Simulation summary

At the SCAN+rVV10 level, a zirconium dopant on a niobium site (Zr_Nb) (site 3 of 5) in SnVNb14 (P4/mmm) (sublattice concentration 1/28) (remark: doubtful: it includes the strain energy of another functional's geometry) shows a substitution energy of 0.24 eV.
At the r2SCAN meta-GGA level, a bromine dopant on a tellurium site (Br_Te) (next to 3 Ca, 1 La and 2 Y) in Y3LaCa4Te8 (R-3m) (sublattice concentration 1/16) shows a substitution energy of 0.71 eV.
According to r²SCAN+D3(BJ), Hf substituting for In (site 3 of 7) in In7AlP2Sb6 (Pm) (1 in 14) (remark: doubtful) has a substitution energy of 0.74 eV.
According to rev-vdW-DF2, a titanium dopant on a niobium site (Ti_Nb) (next to 2 As and 4 P) in NbTaAsP (P1) (sublattice concentration 1/12) (remark: doubtful: it includes the strain energy of another functional's geometry) has a substitution energy of -0.27 eV.
At the HSE06 hybrid DFT level, a copper dopant on a tin site (Cu_Sn) (site 1 of 2) in Sn3PbTe4 (Cmmm) (sublattice concentration 1/12) (remark: doubtful: it includes the strain energy of another functional's geometry) shows a substitution energy of 0.63 eV.
According to r²SCAN+D3(BJ), a cadmium dopant on a gallium site (Cd_Ga) in GaZn2Ti3 (C2/m) (sublattice concentration 1/6) has a substitution energy of 1.42 eV.
According to DFT-LDA, an oxygen dopant on a nitrogen site (O_N) (next to 1 Ge and 3 Si) in ZrGe2Si3N8 (Imm2) (sublattice concentration 1/16) (remark: doubtful: it includes the strain energy of another functional's geometry) has a substitution energy of -1.09 eV.
At the DFT (PBEsol) level, Ta substituting for Ti in TiNi2ZnAl4 (I4/mmm) (1 in 4) (remark: doubtful: it relaxed to a cell whose proportions differ from the given one's by over 8%) shows a substitution energy of 0.36 eV.